Computed values

When Zr2AlSi3 [Amm2] is calculated with DFT (r2SCAN), the formation energy is -0.65 eV per atom. When CePtZn [Pnma] is calculated with DFT (r2SCAN), the formation energy is -0.94 eV per atom. We ran DFT (r2SCAN) on Ho5Os4Ge10 [P4/mbm] and found that its formation energy is -0.60 eV per atom. We ran DFT (r2SCAN) on Ca2Pt4Ge3As [P-4m2] and found that its formation energy is -0.82 eV per atom. We ran DFT (r2SCAN) on KHfF5 [Immm] and found that its formation energy is -3.79 eV per atom. We ran DFT (r2SCAN) on RhPdCuGa [F-43m] and found that its formation energy is -0.48 eV per atom. We ran r²SCAN+rVV10 on CdAl2Te2Se2 [P1] and found that its formation energy is -0.74 eV per atom. We ran r²SCAN+rVV10 on RbTl2PaTe4 [P2/m] and found that its formation energy is -0.78 eV per atom. When Ir5Ge7 [I4mm] is calculated with DFT (r2SCAN), the formation energy is -0.27 eV per atom. When NaAgSe [Pnma] is calculated with DFT (r2SCAN), the formation energy is -0.75 eV per atom. We ran DFT (r2SCAN) on FrLiCm2O4 [Cmcm] and found that its formation energy is -2.79 eV per atom. When Ba2PdZn4Ge3 [P-4m2] is calculated with DFT (r2SCAN), the formation energy is -0.48 eV per atom. When L10 PdAu [P4/mmm] is calculated with DFT (r2SCAN), the formation energy is -0.10 eV per atom. We ran DFT (r2SCAN) on Ca2Pt2AsP [Pmc2_1] and found that its formation energy is -1.25 eV per atom. We ran r²SCAN+rVV10 on C9H10N4O [P-1] and found that its formation energy is -0.10 eV per atom. When Na3CoSn3S8 [R-3m] is calculated with DFT (r2SCAN), the formation energy is -0.77 eV per atom. When CuAgZn3 [Pnma] is calculated with DFT (r2SCAN), the formation energy is -0.04 eV per atom. When La2Mn2O7 [Fd-3m] is calculated with r²SCAN+U, the formation energy is -2.75 eV per atom. We ran r²SCAN+rVV10 on Cs4AlSbCl12 [P4/mmm] and found that its formation energy is -1.87 eV per atom. When LaAlV2O8 [P-3m1] is calculated with DFT (r2SCAN), the formation energy is -3.03 eV per atom. When Fe2Nb2O7 [C2/m] is calculated with r²SCAN+U, the formation energy is -2.42 eV per atom. We ran r²SCAN+U on Ca8Zn3CoSi8O28 [P-4] and found that its formation energy is -3.06 eV per atom. When Rb2CrCl2F4 [I4/mmm] is calculated with r²SCAN+U, the formation energy is -2.52 eV per atom. When Mn2TeI8 [C2/m] is calculated with r²SCAN+U+rVV10, the formation energy is -0.44 eV per atom. When TlFeBr4 [Pnna] is calculated with r²SCAN+U+rVV10, the formation energy is -0.77 eV per atom. We ran r²SCAN+rVV10 on CsAgHgCl4 [P2_1/m] and found that its formation energy is -1.21 eV per atom. We ran r²SCAN+rVV10 on Rb4TeS [P4/mmm] and found that its formation energy is -1.19 eV per atom. When Y4RuRh [I4_1/amd] is calculated with DFT (r2SCAN), the formation energy is -0.41 eV per atom. We ran DFT (r2SCAN) on D03-ordered Fe3Co and found that its formation energy is -0.11 eV per atom. When CrMnIr4Ga2 [P4/mmm] is calculated with DFT (r2SCAN), the formation energy is -0.44 eV per atom. When Sc4PS3 [Cmmm] is calculated with DFT (r2SCAN), the formation energy is -2.05 eV per atom. We ran DFT (r2SCAN) on Sc6Cu5Si [Cmmm] and found that its formation energy is -0.35 eV per atom.